| Compound | Case | Functional | Remark | Result |
|---|---|---|---|---|
| OH-terminated α-cristobalite SiO₂(101) (single silanols, 4.9 OH/nm²) | reaction O-H* + Ru(EtCp)2 → O-Ru(EtCp)* + EtCpH (Ru(EtCp)2 = bis(ethylcyclopentadienyl)ruthenium) at a full inhibitor layer of (dimethylamino)trimethylsilane (bound by SiMe3(NMe2) + H* → SiC3H9* + C2H7N; 2.5 per nm²), less one molecule per cell,, at a gas pressure of 10 Pa, in a 1.63 nm² simulation cell | transition-state theory on HSE06-D3(BJ)//r2SCAN+rVV10 | not checked against measurements; the separated products may be too high; with estimated vibrations | log10(k_des/s⁻¹) of the gaseous product at 250 °C 11.0 |
| bare Ru(0001) | reaction C8H20NSi* + H2O → SiMe2(nBu)(NMe2) + OH* at a full inhibitor layer of butyl(dimethylamino)dimethylsilane (bound by SiMe2(nBu)(NMe2) → SiC8H20N* + ½ H2; 1.9 per nm²), 1.57 nm² cell, gas at 10 Pa | transition-state theory on r2SCAN+rVV10 | this method missed its lab check on layers' densities and losses | log10(k_des/s⁻¹) of the gaseous product at 250 °C 8.3; log10 of the reactive sticking probability at 250 °C -7.4 |
| OH-terminated amorphous Al₂O₃ (7.2 OH nm⁻²) | reaction C8H17S* + H2 → OctSH + H* at a full inhibitor layer of 1-octanethiol (bound by OctSH + OH* → C8H17S* + H2O; 4.5 per nm²), at a gas pressure of 10 Pa, in a 1.11 nm² simulation cell | transition-state theory on r2SCAN+rVV10 | this method missed its lab check on layers' densities and losses; one patch of a glass that a learned potential made; the slab has a lower form | log10(k_des/s⁻¹) of the gaseous product at 250 °C 10.6; log10 of the reactive sticking probability at 250 °C -16.3 |
| amorphous HfO2 with 6.7 OH per nm² | reaction OH* + toluidine → C7H8N* + H2O (toluidine = p-toluidine), 1.19 nm² cell, gas at 10 Pa | transition-state theory on r2SCAN+rVV10 | not checked against measurements; one patch of a glass that a learned potential made | log10(k_des/s⁻¹) of the gaseous product at 250 °C 8.2 |
| OH-terminated a-MoO₃ (4.1 OH/nm²) as a model for molybdenum native oxide | reaction Ru(tmm)(CO)3 → Ru(tmm)(CO)2* + CO (Ru(tmm)(CO)3 = tricarbonyl(trimethylenemethane)ruthenium) at a full inhibitor layer of acetic acid (bound by AcOH + OH* → C2H3O2* + H2O; 4.1 per nm²), at a gas pressure of 10 Pa, in a 1.46 nm² simulation cell | transition-state theory on optB88-vdW//r2SCAN+rVV10 | not checked against measurements; a structure isn't fully relaxed; one patch of a glass that a learned potential made; the reference layer relaxed to a lower form; with estimated vibrations | log10(k_des/s⁻¹) of the gaseous product at 250 °C 12.9 |
| β-Si3N4(0001) with 6.0 OH and 6.0 NH per nm², carrying the product of O-H* + MoCp2H2 → O-MoH(C5H5)2* + H2 | reaction MoH(C5H5)2* + H2 → MoH2(C5H5)2* + H* (with that H on an atom that held the fragment, and then MoC10H12 leaves to the gas), at a gas pressure of 10 Pa, in a 1.50 nm² simulation cell | transition-state theory on r2SCAN+rVV10 | not checked against measurements; the slab has a lower form | log10(k_des/s⁻¹) of the gaseous product at 250 °C 10.6; log10 of the reactive sticking probability at 250 °C -15.8 |
| amorphous Ta2O5 with 4.7 OH per nm² | reaction [C2H3O2]H* + Ru(EtCp)2 → [C2H3O2]Ru(EtCp)* + EtCpH (Ru(EtCp)2 = bis(ethylcyclopentadienyl)ruthenium) at a full inhibitor layer of acetic acid (bound by AcOH + OH* → C2H3O2* + H2O; 3.9 per nm²), 1.27 nm² cell, gas at 10 Pa | transition-state theory on r2SCAN+rVV10 | not checked against measurements; one patch of a glass that a learned potential made; the reference layer relaxed to a lower form; the slab has a lower form; with estimated vibrations | log10(k_des/s⁻¹) of the gaseous product at 250 °C 10.4 |
| disordered RuO2 layer on Ru(0001), with 3.8 OH per nm² (a model of ruthenium's native oxide) | reaction C3H9OSi* + H* → C3H10OSi at a full inhibitor layer of (dimethylamino)trimethylsilane (bound by SiMe3(NMe2) + H* → SiC3H9* + C2H7N; 2.5 per nm²), 1.57 nm² cell | transition-state theory on r2SCAN+rVV10 | this method missed its lab check on layers' densities and losses; its electronic state is in doubt; one patch of a glass that a learned potential made | log10(k_des/s⁻¹) of the gaseous product at 250 °C 3.0 |
| amorphous TiO2 with 4.1 OH per nm² | reaction O-H* + TiCl4 → O-TiCl3* + HCl at a full inhibitor layer of acetylacetone (enol) (bound by Hacac + OH* → C5H7O2* + H2O; 2.0 per nm²), less one molecule per cell,, 1.46 nm² cell, gas at 10 Pa | transition-state theory on r2SCAN+rVV10 | not checked against measurements; one patch of a glass that a learned potential made; with estimated vibrations | log10(k_des/s⁻¹) of the gaseous product at 250 °C 12.5; log10 of the reactive sticking probability at 250 °C -0.7 |
| bare TiN(100) slab | reaction C2H5* → C2H4 + H* at a full inhibitor layer of iodoethane (bound by EtI → C2H5* + I*; 1.7 per nm²), 1.78 nm² supercell | transition-state theory on r2SCAN+rVV10 | this method missed its lab check on layers' densities and losses | log10(k_des/s⁻¹) of the gaseous product at 250 °C 8.9 |
| hydroxylated monoclinic ZrO₂(1̄11) with 4.5 bridging OH nm⁻² | reaction [C4H10O3P]H* + Hf(NMe2)4 → [C4H10O3P]Hf(NMe2)3* + HNMe2 (Hf(NMe2)4 = tetrakis(dimethylamido)hafnium) at a full inhibitor layer of butylphosphonic acid (bound by BuPO3H2 + OH* → PC4H10O3* + H2O; 4.5 per nm²), less one molecule per cell,, at a gas pressure of 10 Pa, in a 1.33 nm² simulation cell | transition-state theory on HSE06-D3(BJ)//r2SCAN+rVV10 | not checked against measurements; a chelated product may be lower; the reference layer relaxed to a lower form; with estimated vibrations | log10(k_des/s⁻¹) of the gaseous product at 250 °C 8.8 |
| Si(100)-(2×1) surface with one OH and one H per dimer and all OH groups aligned on one side of the row | reaction Si-H* + MoCl5 → Si-Cl* + MoHCl4 at a full inhibitor layer of (dimethylamino)trimethylsilane (bound by SiMe3(NMe2) + H* → SiC3H9* + C2H7N; 3.4 per nm²), less one molecule per cell,, at a gas pressure of 10 Pa, in a 1.18 nm² simulation cell | transition-state theory on optB88-vdW//r2SCAN+rVV10 | not checked against measurements; with estimated vibrations | log10(k_des/s⁻¹) of the gaseous product at 400 °C 12.8 |
| bare W(110) | reaction [C3H5O]* + Hf(NMe2)4 → NMe2* + [C3H5O]Hf(NMe2)3 (Hf(NMe2)4 = tetrakis(dimethylamido)hafnium) at a full inhibitor layer of acetone (bound by acetone → C3H5O* + ½ H2; 4.7 per nm²), 1.48 nm² cell, gas at 10 Pa | transition-state theory on r2SCAN+rVV10 | not checked against measurements; with estimated vibrations | log10(k_des/s⁻¹) of the gaseous product at 250 °C 13.0; log10 of the reactive sticking probability at 250 °C -20.5 |
| clean Pt(111) | reaction C6H15O3Si* + H2O → Si(nPr)(OMe)3 + OH* at a full inhibitor layer of trimethoxy(propyl)silane (bound by Si(nPr)(OMe)3 → SiC6H15O3* + ½ H2; 1.8 per nm²), at a gas pressure of 10 Pa, in a 1.67 nm² simulation cell | transition-state theory on r2SCAN+rVV10 | this method missed its lab check on layers' densities and losses | log10(k_des/s⁻¹) of the gaseous product at 250 °C 6.4; log10 of the reactive sticking probability at 250 °C -12.9 |
| Cu₂O(100) surface with 5.6 bridging OH per nm² (a model of copper's native oxide), on which O-H* + MoOCl₄ has given O-MoOCl₃* + HCl, carrying that product | reaction MoOCl3* + H2 → MoHOCl2* + HCl, at a gas pressure of 10 Pa, in a 1.43 nm² simulation cell | transition-state theory on r2SCAN+rVV10 | not checked against measurements; the precursor's own reaction is doubtful | log10(k_des/s⁻¹) of the gaseous product at 250 °C 12.0; log10 of the reactive sticking probability at 250 °C -12.6 |
| (2×1)-reconstructed Si₀.₅Ge₀.₅(100) with each dimer atom capped by one H | reaction Ge-H* + SiH3Cl → Ge-Cl* + SiH4, at a gas pressure of 10 Pa, in a 1.22 nm² simulation cell | transition-state theory on HSE06-D3(BJ)//r2SCAN+rVV10 | not checked against measurements; one random arrangement of the alloy | log10(k_des/s⁻¹) of the gaseous product at 250 °C 12.6 |
| clean Mo(110) | reaction [O]* + Ru(tmm)(CO)3 → [O]Ru(tmm)(CO)2* + CO (Ru(tmm)(CO)3 = tricarbonyl(trimethylenemethane)ruthenium) at a full inhibitor layer of acetic acid (bound by AcOH → C2H3O* + O* + ½ H2; 3.9 per nm²), less one molecule per cell,, at a gas pressure of 10 Pa, in a 1.54 nm² simulation cell | transition-state theory on r2SCAN+rVV10 | not checked against measurements; with estimated vibrations | log10(k_des/s⁻¹) of the gaseous product at 250 °C -2.2 |
| clean Cu(111) | reaction [C4H9O3P]H* + Hf(OtBu)4 → [C4H9O3P]Hf(OtBu)3* + tBuOH (Hf(OtBu)4 = tetrakis(tert-butoxo)hafnium) at a full inhibitor layer of butylphosphonic acid (bound by BuPO3H2 → PC4H10O3* + ½ H2; 5.4 per nm²), less one molecule per cell,, at a gas pressure of 10 Pa, in a 1.48 nm² simulation cell | transition-state theory on optB88-vdW//r2SCAN+rVV10 | not checked against measurements; a chelated product may be lower; a product has no bond to the surface, and might desorb; the reference layer relaxed to a lower form; the separated products may be too high; with estimated vibrations | log10(k_des/s⁻¹) of the gaseous product at 250 °C 10.8 |
| bare NiAl(110) | reaction [C4H9S]* + HfCl4 → Cl* + [C4H9S]HfCl3 at a full inhibitor layer of butanethiol (bound by BuSH → C4H9S* + ½ H2; 6.5 per nm²), 0.92 nm² cell, gas at 10 Pa | transition-state theory on optB88-vdW//r2SCAN+rVV10 | not checked against measurements; the separated products may be too high; with estimated vibrations | log10(k_des/s⁻¹) of the gaseous product at 250 °C 11.4 |
| clean C54-TiSi₂(001) | reaction C4H9S* → C4H8 + SH* at a full inhibitor layer of butanethiol (bound by BuSH → C4H9S* + H*; 5.1 per nm²), 1.57 nm² supercell | transition-state theory on r2SCAN+rVV10 | this method missed its lab check on layers' densities and losses; the slab has a lower form; with estimated vibrations | log10(k_des/s⁻¹) of the gaseous product at 250 °C 12.4 |
| hydroxylated wurtzite ZnO(0001) (5.6 bridging OH/nm²) | reaction [C4H9S]* + MoO2Cl2 → Cl* + [C4H9S]MoO2Cl at a full inhibitor layer of butanethiol (bound by BuSH + OH* → C4H9S* + H2O; 5.5 per nm²), less one molecule per cell,, at a gas pressure of 10 Pa, in a 1.44 nm² simulation cell | transition-state theory on optB88-vdW//r2SCAN+rVV10 | not checked against measurements; in the adsorbed product the ligand only bridges to the surface; other bonds change too; the polar slab has an unscreened field; the separated products may be too high; with estimated vibrations | log10(k_des/s⁻¹) of the gaseous product at 400 °C 12.6 |